Computed values

When TiCoH₃ (Cmcm) is calculated with r2SCAN, the mass density is 5.33 g cm⁻³, the ΔE vs. competing phases is 20 meV/atom, the cohesive energy Ec is 3.59 eV/atom and the total DOS at the Fermi energy is 0.30 per eV per atom.

Experiment gives AlN (P63mc) a cohesive energy of 267 kcal/mol (four-coordinate structure). Experiment gives AlN (hexagonal, P63mc) a density of 3.26 g/cm³ (theoretical). When cubic AlN (F4̄3m) is calculated with r2SCAN, the mass density is 3.26 g cm⁻³, the ΔE vs. competing phases is 24 meV/atom and the cohesive energy Ec is 5.80 eV/atom.

When Ni₂Pd₆Sb (Immm) is calculated with r2SCAN, the mass density is 11.01 g cm⁻³, the cohesive energy Ec is 4.17 eV/atom and the total DOS at the Fermi energy is 0.619 per eV per atom.

When PtSiSb₂ (Pbcn) is calculated with r²SCAN+rVV10, the mass density is 8.87 g cm⁻³, the ΔE vs. competing phases is 46 meV/atom, the cohesive energy Ec is 4.48 eV/atom and the total DOS at the Fermi energy is 0.11 per eV per atom.

We ran r2SCAN on Na₂ZnGe (P6₃/mmc) and found that its mass density is 3.56 g cm⁻³, its ΔE vs. competing phases is 6 meV/atom, its cohesive energy Ec is 2.07 eV/atom and its total DOS at the Fermi energy is 0.06 per eV per atom.

When LiAg₂F₆ (C2/c) is calculated with r2SCAN, the mass density is 4.85 g cm⁻³, the ΔE vs. competing phases is 45 meV/atom and the cohesive energy Ec is 3.06 eV/atom.

When La₂YGaO₆ (P2₁/c) is calculated with r2SCAN, the mass density is 6.53 g cm⁻³ and the cohesive energy Ec is 6.51 eV/atom.

When YFeO3 (perovskite, Pnma) is measured, the density is 5.667 g/cm³ (from unit-cell volume). When YFeO3 (P63cm) is calculated with r2SCAN, the mass density is 5.14 g cm⁻³, the ΔE vs. competing phases is 20 meV/atom and the cohesive energy Ec is 6.25 eV/atom.

When La4AsO2 (P3) is calculated with r²SCAN+rVV10, the mass density is 6.51 g cm⁻³, the ΔE vs. competing phases is 94 meV/atom, the cohesive energy Ec is 5.89 eV/atom and the total DOS at the Fermi energy is 0.42 per eV per atom.

We ran r²SCAN+rVV10 on La₂WO₅(O₂) (P3) and found that its mass density is 7.07 g cm⁻³, its ΔE vs. competing phases is 58 meV/atom and its cohesive energy Ec is 6.61 eV/atom.

Measurements on TiNbVAl (bcc, Im-3m) find a density of 5.59 g/cm³. We ran r2SCAN on TiNbVAl (F4̄3m) and found that its mass density is 5.59 g cm⁻³, its ΔE vs. competing phases is 34 meV/atom, its cohesive energy Ec is 5.13 eV/atom and its total DOS at the Fermi energy is 0.33 per eV per atom.

We ran r2SCAN on AlW₃N₅ (Pmn2₁) and found that its mass density is 11.68 g cm⁻³, its cohesive energy Ec is 6.46 eV/atom and its total DOS at the Fermi energy is 0.12 per eV per atom.

Experiment gives Bi (A7, R-3m) a density of 9.8 g/cm³ (293 K). Experiment gives Bi (R-3m) a cohesive energy of 207 kJ/mol, or 2.15 eV per atom (atomisation energy). When Bi (P2₁/m) is calculated with r2SCAN, the mass density is 9.62 g cm⁻³, the cohesive energy Ec is 2.25 eV/atom and the total DOS at the Fermi energy is 0.233 per eV per atom.

When Ni₃AgAs₃ (P2₁/m) is calculated with r²SCAN+rVV10, the mass density is 8.27 g cm⁻³, the ΔE vs. competing phases is 37 meV/atom, the cohesive energy Ec is 4.10 eV/atom and the total DOS at the Fermi energy is 0.42 per eV per atom.

When ZrMoN (P4/mmm) is calculated with r2SCAN, the mass density is 8.30 g cm⁻³, the cohesive energy Ec is 6.65 eV/atom and the total DOS at the Fermi energy is 0.313 per eV per atom.

Experiment gives SnO (P4/nmm) a cohesive energy of 837.1 kJ/mol (standard enthalpy of atomisation at 298 K). Experiment gives SnO (tP4, P4/nmm) a density of 6.45 g/cm³. We ran r²SCAN+rVV10 on SnO (Pmn2₁) and found that its mass density is 5.88 g cm⁻³, its ΔE vs. competing phases is 130 meV/atom and its cohesive energy Ec is 4.49 eV/atom.

When CTeO₅ (P2₁/c) is calculated with r2SCAN, the mass density is 3.28 g cm⁻³, the ΔE vs. competing phases is 43 meV/atom and the cohesive energy Ec is 4.52 eV/atom.

When CuSiO₃ (Pnma) is calculated with r²SCAN+U, the mass density is 4.49 g cm⁻³ and the ΔE vs. competing phases is 89 meV/atom.

We ran r2SCAN on YScF6 (R-3m) and found that its mass density is 4.29 g cm⁻³, its ΔE vs. competing phases is 273 meV/atom and its cohesive energy Ec is 5.78 eV/atom.

When Ni₃TeO₆ (R3) is calculated with r²SCAN+U, the mass density is 6.36 g cm⁻³ and the ΔE vs. competing phases is -39 meV/atom.

We ran r²SCAN+rVV10 on Sn₂OS₃ (P6₃mc) and found that its mass density is 4.83 g cm⁻³, its ΔE vs. competing phases is 178 meV/atom and its cohesive energy Ec is 3.87 eV/atom.

When SrW2O7 (P-1) (no spin) is calculated with r2SCAN, the mass density is 6.74 g cm⁻³ and the cohesive energy Ec is 6.38 eV/atom.

When YGe₃N₅ (Pna2₁) is calculated with r2SCAN, the mass density is 5.55 g cm⁻³, the ΔE vs. competing phases is 52 meV/atom and the cohesive energy Ec is 4.92 eV/atom.

We ran r²SCAN+U on Zn₂Fe₇O₁₂ (Cm) and found that its mass density is 5.24 g cm⁻³ and its ΔE vs. competing phases is 3 meV/atom.